First-principles data

DFT (PBEsol) gives a cadmium substitutional on zinc (Cd<sub>Zn</sub>) in ZnO (charge state q = 0) a Cd-O bond length (3 nearest O atoms) of 2.16 Å, a force constant k of the Cd–O stretch (3 nearest O atoms) of 6.9 eV/Å², a Cd–O distance (4th nearest O atom) of 2.17 Å and a Cd–O stretching force constant for the 4th nearest O atom of 6.2 eV/Å².

hybrid DFT (HSE06) predicts that a cadmium substitutional on aluminum (Cd<sub>Al</sub>) in alpha-Al<sub>2</sub>O<sub>3</sub> (space group R-3c) (net charge -1 e) has a Cd-O bond length (3 nearest O atoms) of 2.05 Å, a force constant k of the Cd–O stretch (3 nearest O atoms) of 13.6 eV/Å², a Cd–O distance (4th to 6th nearest O atoms) of 2.32 Å and a radial spring constant between cadmium and the 4th to 6th closest oxygen atoms of 3.4 eV/Å².